Simulation summary

Within DFT-PBE, the hexagonal ZrSiC<sub>2</sub> (11-20) surface (P6<sub>3</sub>mc) (6.6 Å film) is found to have a surface formation energy of 1.16 J m-2.
Within WC, the trigonal Zn<sub>2</sub>BeS<sub>2</sub>Se (11-20) surface (P3m1) (3.7 Å film) is found to have a theoretical energy gap of 3.48 eV.